calcium zinc arsenide (CaZn2As2) in P-3m1, trigonal | HSE06 hybrid DFT | calculated E_g (direct): 1.29 eV | calculated band gap with SOC: 1.18 eV
spinel ZnGa2O4 | HSE06 hybrid DFT | calculated E_g (direct): 4.61 eV | calculated band gap with SOC: 4.40 eV
lead aluminum oxide (PbAl2O4) in Ama2, orthorhombic | r2SCAN meta-GGA | calculated E_g (direct): 4.48 eV
Ba6Ga2O8(O2) in I4/m | HSE06 hybrid DFT | calculated E_g (direct): 4.30 eV
orthorhombic ZnSiN2 in Pna2_1, orthorhombic | HSE06 hybrid DFT | calculated E_g (direct): 5.16 eV
Hf3SiO8 in P-43m, cubic | r2SCAN meta-GGA | calculated E_g (direct): 4.85 eV
Mg3TeO6 in R-3, rhombohedral | HSE06 hybrid DFT | calculated E_g (direct): 5.34 eV | calculated band gap with SOC: 5.11 eV
calcium titanium oxide (Ca6TiO8) in Fm-3m, cubic | r2SCAN meta-GGA | calculated E_g (direct): 3.98 eV